First-principles data

1. Ru3HgC (space group Pm-3m), -1% uniaxial strain along [110]: GGA-PBEsol (remark: doubtful) atomic volume 13.3 Å3/atom
2. Ti₄Al₃Ru (space group Im3̄m, no. 229): PET-OMat-S (machine-learned potential) atomic volume 15.8 Å3/atom